DFT results

clean GaN(000-1)-(2×2) surface with Ga adatoms, neutral O atom on N's site, surface supercell of 1.05 nm² / r2SCAN+rVV10 (remark: this method missed its lab check; the polar slab has an unscreened field; the reference has a trapped carrier, so it depends on that one's depth) / segregation energy from the fifth atomic layer to the top atomic layer (a threefold site) (negative if favourable) -1.08 eV